DFT results

InGaZnO₄ (amorphous, low density, 4.75 g/cm³), O atom (bonded to 2 In, 1 Ga and 1 Zn; 2.34 Å from the defect) at an O vacancy (charge +2; the missing O was bonded to 1 In, 1 Ga and 1 Zn; nearest metals Zn at 1.7 Å, In at 2.3 Å, Ga at 2.3 Å, Ga at 3.3 Å and Zn at 3.5 Å) | HSE06 on r2SCAN geometries (remark: such values missed their lab check; a learned potential made the glass) | ¹⁷O C_Q -4.46 MHz